GGA-PBE predicts that a freestanding sheet of Al3In2GaSe6 (remark: doubtful: the cell and its end members may not have kept one structure) has an energy of mixing from In5GaSe6 and Al5GaSe6 as such sheets of -16.09 meV/atom.